DFT results

Task: estimate the DFT (r2SCAN) result for OsAs4 in No. 12.
Answer: lattice thermal conductivity along a at 300 K by the Boltzmann equation in r2SCAN 25.88 W/(m K), lattice thermal conductivity along b at 300 K by the Boltzmann equation in r2SCAN 31.09 W/(m K), lattice thermal conductivity along c at 300 K by the Boltzmann equation in r2SCAN 21.59 W/(m K), free path beyond which half of the heat is carried at 300 K by the Boltzmann equation in r2SCAN 89.0 nm, mean lattice thermal conductivity with one isotope of each element at 300 K by the Boltzmann equation in r2SCAN 26.53 W/(m K) and share of the heat-carrying phonons' scattering that is by four-phonon collisions at 300 K by the Boltzmann equation in r2SCAN 3.3 %

Task: estimate the DFT (r2SCAN) result for NaInS2 in No. 166.
Answer: lattice thermal conductivity along a at 300 K by the Boltzmann equation in r2SCAN 3.36 W/(m K), lattice thermal conductivity along b at 300 K by the Boltzmann equation in r2SCAN 3.36 W/(m K), lattice thermal conductivity along c at 300 K by the Boltzmann equation in r2SCAN 1.89 W/(m K), free path beyond which half of the heat is carried at 300 K by the Boltzmann equation in r2SCAN 11.9 nm, mean lattice thermal conductivity with one isotope of each element at 300 K by the Boltzmann equation in r2SCAN 2.87 W/(m K) and share of the heat-carrying phonons' scattering that is by four-phonon collisions in r2SCAN at 300 K 9.5 %

Task: estimate the DFT (r2SCAN) result for orthorhombic distrontium silicide in No. 62.
Answer: lattice thermal conductivity along a at 300 K by the Boltzmann equation in r2SCAN 1.39 W/(m K), lattice thermal conductivity along b at 300 K by the Boltzmann equation in r2SCAN 1.65 W/(m K), lattice thermal conductivity along c at 300 K by the Boltzmann equation in r2SCAN 1.51 W/(m K), free path beyond which half of the heat is carried at 300 K by the Boltzmann equation in r2SCAN 15.8 nm, mean lattice thermal conductivity with one isotope of each element at 300 K by the Boltzmann equation in r2SCAN 1.53 W/(m K) and share of the heat-carrying phonons' scattering that is by four-phonon collisions at 300 K by the Boltzmann equation in r2SCAN 9.0 %

Q: What does DFT (r2SCAN) give for MgBe2N2 in P-3m1?
A: The lattice thermal conductivity along a at 300 K by the Boltzmann equation in r2SCAN is 47.03 W/(m K), the lattice thermal conductivity along b at 300 K by the Boltzmann equation in r2SCAN is 47.03 W/(m K), the lattice thermal conductivity along c at 300 K by the Boltzmann equation in r2SCAN is 27.34 W/(m K), the free path beyond which half of the heat is carried at 300 K by the Boltzmann equation in r2SCAN is 39.3 nm, the mean lattice thermal conductivity with one isotope of each element at 300 K by the Boltzmann equation in r2SCAN is 42.49 W/(m K) and the share of the heat-carrying phonons' scattering that is by four-phonon collisions at 300 K by the Boltzmann equation in r2SCAN is 4.0 %.

Task: estimate the DFT (r2SCAN) result for Mg3WN4 in No. 31.
Answer: lattice thermal conductivity along a at 300 K by the Boltzmann equation in r2SCAN 38.73 W/(m K), lattice thermal conductivity along b at 300 K by the Boltzmann equation in r2SCAN 31.69 W/(m K), lattice thermal conductivity along c at 300 K by the Boltzmann equation in r2SCAN 41.82 W/(m K), free path beyond which half of the heat is carried at 300 K by the Boltzmann equation in r2SCAN 206.8 nm, mean lattice thermal conductivity with one isotope of each element at 300 K by the Boltzmann equation in r2SCAN 38.81 W/(m K) and share of the heat-carrying phonons' scattering that is by four-phonon collisions at 300 K by the Boltzmann equation in r2SCAN 2.2 %

Task: estimate the DFT (r2SCAN) result for NdBiO3 in No. 161.
Answer: lattice thermal conductivity along a at 300 K by the Boltzmann equation in r2SCAN 3.34 W/(m K), lattice thermal conductivity along b at 300 K by the Boltzmann equation in r2SCAN 3.34 W/(m K), lattice thermal conductivity along c at 300 K by the Boltzmann equation in r2SCAN 2.68 W/(m K), free path beyond which half of the heat is carried at 300 K by the Boltzmann equation in r2SCAN 23.2 nm, mean lattice thermal conductivity with one isotope of each element at 300 K by the Boltzmann equation in r2SCAN 3.13 W/(m K) and share of the heat-carrying phonons' scattering that is by four-phonon collisions at 300 K by the Boltzmann equation in r2SCAN 9.0 %

Task: estimate the DFT (r2SCAN) result for CuHg2InS4 in Pmn21 (remark: without scattering by electrons).
Answer: lattice thermal conductivity along a at 300 K by the Boltzmann equation in r2SCAN 1.70 W/(m K), lattice thermal conductivity along b at 300 K by the Boltzmann equation in r2SCAN 0.96 W/(m K), lattice thermal conductivity along c at 300 K by the Boltzmann equation in r2SCAN 1.04 W/(m K), mean lattice thermal conductivity with one isotope of each element at 300 K by the Boltzmann equation in r2SCAN 1.24 W/(m K) and lattice thermal conductivity in its best direction at 300 K by the Boltzmann equation in r2SCAN 1.70 W/(m K)

Task: estimate the DFT (r2SCAN) result for half-Heusler TiPtSn.
Answer: lattice thermal conductivity along a at 300 K by the Boltzmann equation in r2SCAN 18.55 W/(m K), lattice thermal conductivity along b at 300 K by the Boltzmann equation in r2SCAN 18.55 W/(m K), lattice thermal conductivity along c at 300 K by the Boltzmann equation in r2SCAN 18.55 W/(m K), free path beyond which half of the heat is carried at 300 K by the Boltzmann equation in r2SCAN 143.7 nm, mean lattice thermal conductivity with one isotope of each element at 300 K by the Boltzmann equation in r2SCAN 19.04 W/(m K) and share of the heat-carrying phonons' scattering that is by four-phonon collisions at 300 K by the Boltzmann equation in r2SCAN 5.0 %

Q: What does DFT (r2SCAN) give for Ca6TiO8 in Fm-3m?
A: The lattice thermal conductivity along a at 300 K by the Boltzmann equation in r2SCAN is 7.97 W/(m K), the lattice thermal conductivity along b at 300 K by the Boltzmann equation in r2SCAN is 7.97 W/(m K), the lattice thermal conductivity along c at 300 K by the Boltzmann equation in r2SCAN is 7.97 W/(m K), the free path beyond which half of the heat is carried at 300 K by the Boltzmann equation in r2SCAN is 55.3 nm, the mean lattice thermal conductivity with one isotope of each element at 300 K by the Boltzmann equation in r2SCAN is 8.04 W/(m K) and the share of the heat-carrying phonons' scattering that is by four-phonon collisions at 300 K by the Boltzmann equation in r2SCAN is 4.2 %.

Task: estimate the DFT (r2SCAN) result for MgZn2Te3 in No. 9.
Answer: lattice thermal conductivity along a at 300 K by the Boltzmann equation in r2SCAN 12.43 W/(m K), lattice thermal conductivity along b at 300 K by the Boltzmann equation in r2SCAN 11.57 W/(m K), lattice thermal conductivity along c at 300 K by the Boltzmann equation in r2SCAN 12.14 W/(m K), free path beyond which half of the heat is carried at 300 K by the Boltzmann equation in r2SCAN 406.5 nm, mean lattice thermal conductivity with one isotope of each element at 300 K by the Boltzmann equation in r2SCAN 12.25 W/(m K) and share of the heat-carrying phonons' scattering that is by four-phonon collisions at 300 K by the Boltzmann equation in r2SCAN 18.8 %

Q: What does DFT (r2SCAN) give for BaPbTeO6 in No. 149?
A: The lattice thermal conductivity along a at 300 K by the Boltzmann equation in r2SCAN is 4.41 W/(m K), the lattice thermal conductivity along b at 300 K by the Boltzmann equation in r2SCAN is 4.41 W/(m K), the lattice thermal conductivity along c at 300 K by the Boltzmann equation in r2SCAN is 2.74 W/(m K), the free path beyond which half of the heat is carried at 300 K by the Boltzmann equation in r2SCAN is 28.5 nm, the mean lattice thermal conductivity with one isotope of each element at 300 K by the Boltzmann equation in r2SCAN is 3.87 W/(m K) and the share of the heat-carrying phonons' scattering that is by four-phonon collisions at 300 K by the Boltzmann equation in r2SCAN is 6.7 %.

Task: estimate the DFT (r2SCAN) result for NbO(AsO4) in P4/n.
Answer: lattice thermal conductivity along a at 300 K by the Boltzmann equation in r2SCAN 10.86 W/(m K), lattice thermal conductivity along b at 300 K by the Boltzmann equation in r2SCAN 10.86 W/(m K), lattice thermal conductivity along c at 300 K by the Boltzmann equation in r2SCAN 5.81 W/(m K), free path beyond which half of the heat is carried at 300 K by the Boltzmann equation in r2SCAN 35.1 nm, mean lattice thermal conductivity with one isotope of each element at 300 K by the Boltzmann equation in r2SCAN 9.19 W/(m K) and share of the heat-carrying phonons' scattering that is by four-phonon collisions at 300 K by the Boltzmann equation in r2SCAN 6.0 %

Q: What does DFT (r2SCAN) give for Ba2SrB18 in No. 123 (remark: without scattering by electrons)?
A: The lattice thermal conductivity along a at 300 K by the Boltzmann equation in r2SCAN is 43.29 W/(m K), the lattice thermal conductivity along b at 300 K by the Boltzmann equation in r2SCAN is 43.29 W/(m K), the lattice thermal conductivity along c at 300 K by the Boltzmann equation in r2SCAN is 31.01 W/(m K), the mean lattice thermal conductivity with one isotope of each element at 300 K by the Boltzmann equation in r2SCAN is 44.74 W/(m K) and the lattice thermal conductivity in its best direction at 300 K by the Boltzmann equation in r2SCAN is 43.29 W/(m K).

Q: What does r2SCAN+rVV10 give for MgHg2Te3 in No. 9?
A: The lattice thermal conductivity along a at 300 K by the Boltzmann equation in r2SCAN is 0.43 W/(m K), the lattice thermal conductivity along b at 300 K by the Boltzmann equation in r2SCAN is 0.40 W/(m K), the lattice thermal conductivity along c at 300 K by the Boltzmann equation in r2SCAN is 0.50 W/(m K), the free path beyond which half of the heat is carried at 300 K by the Boltzmann equation in r2SCAN is 21.2 nm, the mean lattice thermal conductivity with one isotope of each element at 300 K by the Boltzmann equation in r2SCAN is 0.44 W/(m K) and the share of the heat-carrying phonons' scattering that is by four-phonon collisions at 300 K by the Boltzmann equation in r2SCAN is 36.3 %.

Task: estimate the DFT (r2SCAN) result for PdSnF6 in R-3 (remark: without scattering by spins).
Answer: lattice thermal conductivity along a at 300 K by the Boltzmann equation in r2SCAN 4.77 W/(m K), lattice thermal conductivity along b at 300 K by the Boltzmann equation in r2SCAN 4.77 W/(m K), lattice thermal conductivity along c at 300 K by the Boltzmann equation in r2SCAN 6.71 W/(m K), mean lattice thermal conductivity with one isotope of each element at 300 K by the Boltzmann equation in r2SCAN 5.44 W/(m K) and lattice thermal conductivity in its best direction at 300 K by the Boltzmann equation in r2SCAN 6.71 W/(m K)

Task: estimate the r2SCAN+rVV10 result for Ac3InS6 in No. 36.
Answer: lattice thermal conductivity along a at 300 K by the Boltzmann equation in r2SCAN 3.15 W/(m K), lattice thermal conductivity along b at 300 K by the Boltzmann equation in r2SCAN 2.85 W/(m K), lattice thermal conductivity along c at 300 K by the Boltzmann equation in r2SCAN 4.19 W/(m K), free path beyond which half of the heat is carried at 300 K by the Boltzmann equation in r2SCAN 95.7 nm, mean lattice thermal conductivity with one isotope of each element at 300 K by the Boltzmann equation in r2SCAN 3.40 W/(m K) and share of the heat-carrying phonons' scattering that is by four-phonon collisions at 300 K by the Boltzmann equation in r2SCAN 5.4 %